[LAK on r2SCAN geometries] amorphous phase of In-Ga-Zn-O with 3:1:1 cation stoichiometry, Ga atom (neighbours O at 1.79, 1.81 and 1.82 Å; nearest metal Zn at 2.89 Å; 1.99 Å from the defect) at an O vacancy (charge +1; the missing O was bonded to 2 In and 1 Ga; nearest metals In at 1.7 Å, Ga at 2.0 Å, In at 2.3 Å, In at 3.0 Å and In at 3.4 Å) (remark: a learned potential made the glass; it may ionize in a larger cell; this form is never the stable one in HSE06): s-orbital spin population in the atom's PAW sphere = 0.025 electrons, p-electron spin moment of the atom within its PAW sphere = 0.047 electrons, on-site d spin population (PAW sphere) = 0.014 electrons
[HSE06 on r2SCAN geometries] SiC (P6₃mc, #186), Ti on Si's site at the C core of the Frank partial of vacancy type, 4H polytype, Burgers vector 1/4[0001], line along ⟨11-20⟩, fault plane (0001), lowest core structure found, one defect per 12.3 Å of line (remark: the same calculation in r2SCAN missed its lab check in Si): segregation energy to the dislocation with EF at VBM + 0.74 eV, sign chosen so that positive means attraction = 1.85 eV, segregation energy to the dislocation with EF at VBM + 2.27 eV, sign chosen so that positive means attraction = 1.75 eV
[rev-vdW-DF2 on r2SCAN+rVV10 geometries] amorphous-phase SrTiO₃, reaction Sr-O + H2O → Sr-OH + H-O of one molecule with one Sr-O bond, at one 2.65 Å bond picked as typical, with the attacked Sr bonded to 7 O, and the leaving O to 1 Ti and 3 Sr at angles of 101°, 116° and 125° to the bond (remark: the same calculation in r2SCAN+rVV10 missed its lab check on reaction energies; a learned potential made the glass; other bonds change too; the search is unsure in glasses with a metal): overall reaction energy from the free gas molecule and guest-free glass to the product (negative if downhill) = -0.27 eV
[r2SCAN+rVV10//rev-vdW-DF2] O adatom on Mo(110) precovered with 6.8 O atoms per nm², 1.75 nm² cell (remark: the same calculation in rev-vdW-DF2 missed its lab check on clean surfaces): formation energy referenced to gas-phase H₂O and H₂ = -1.53 eV
[DFT-PBEsol] wz-AlN with a cation-site Lu concentration of 33.3%, (0001) film at +2% biaxial strain, one quasi-random Al32Lu16N48 cell (remark: not checked against measurements): longitudinal sound velocity v33^D = 6.27 km/s
[DFT-HSE06] Hf₀.₂₅Zr₀.₇₅O₂:Ba (Pca2₁, 6.25% cation-site substitution, 3.12% of O sites vacant for charge balance), stress-free, one quasi-random Zr23Hf7Ba2O62 cell, single domain, axis 1 the long one and 3 along the polarization as counted from fluorite (remark: not checked against measurements): e33 = -1.46 C m⁻², e31 = -1.94 C m⁻², e32 = -2.19 C m⁻², e15 = -0.57 C m⁻², e24 = 0.37 C m⁻²
[harmonic transition-state theory on r2SCAN+rVV10//rev-vdW-DF2] step Al(N(CH₃)₂)(C₂H₅)₂* → Al(C₂H₅)₂* + N(CH₃)₂* on the Al/Sc-terminated Al₃Sc(111) surface (remark: the same calculation in rev-vdW-DF2 missed its lab check on barriers): log10(kf/s⁻¹) at 200 °C = 7.0, log10(kf/s⁻¹) at 300 °C = 8.1, log10(kf/s⁻¹) at 400 °C = 8.9, log10(k_rev/s⁻¹) at 300 °C, per site at unit coverages = 8.4, log10 γ at 300 °C, γ = reaction probability per gas-surface collision = 0.0
[rev-vdW-DF2] elementary step AlHF* + * → AlF* + H* on Al₃Ti(110) with Al termination (remark: this method missed its lab check): activation energy (Ea) relative to the adsorbed reactant state = 0.43 eV
[PBEsol ΔSCF on r2SCAN+rVV10 geometries] Si(100)-(2×1) with two H atoms per dimer, one at each end, surface Si atom (bonded to 3 Si, and to O of the adsorbate; 2.6 Å below the adsorbate-free surface's top heavy atom; one of 3 alike) beside reacted RuO4 (split into O2Ru (on Si) and 2 × O (on Si)), coverage 0.85 per nm² (remark: its lab check passed, but had no case like this; other products may be lower): Si 2p3/2 XPS peak position on a binding-energy scale zeroed at the adsorbate-free surface's vacuum level and calibrated with one measured line = 104.62 eV, EB(Si 2p3/2) − EB(substrate Si 2p3/2) = 0.63 eV
[r2SCAN-D4/SMD//B3LYP-D4] silicon–nitrogen bond rupture by H2O in a cluster model of polysilazane or hydrogen-rich nitride, SiH₂(NH₂)-NHSiH₃, with assistance from H₃PO₄(aq), 3 further explicit waters, etchant at 1 mol/L, an alternative to the lowest path found, associative path (remark: this method missed its lab check; rough, as a constrained structure stands in for a saddle; ωB97M-V's Si-N barriers are far below those from measured etch rates): Gibbs free energy barrier at 25 °C (largest rise from the reactants or any preceding minimum) = 28.7 kJ/mol
[ωB97M-V/SMD//B3LYP-D4] reaction Si(CH₃)(OSiH₃)₃ + HCl → SiCl(CH₃)(OSiH₃)₂ + SiH₃(OH) in aqueous solution, undissociated molecules at 1 mol/L in pure water, no explicit solvent (remark: checked against only a few measurements): ΔG of reaction (25 °C) = 8.7 kJ/mol, electronic energy of reaction = 12.7 kJ/mol
[HSE06//r2SCAN+rVV10] initially bare Ge(100), with buckled dimers (p(2×2)), after adsorbing 4.7 HF per nm², reaction HF(g) → HF(surface, split or whole), 1.28 nm² cell (remark: r2SCAN+rVV10 missed its lab check on metals; a rebuilt layer, which a real surface needn't reach): average reaction energy from zero to this coverage = -1.12 eV, interval-averaged reaction energy (coverage from 3.1/nm² to the current coverage) = -0.42 eV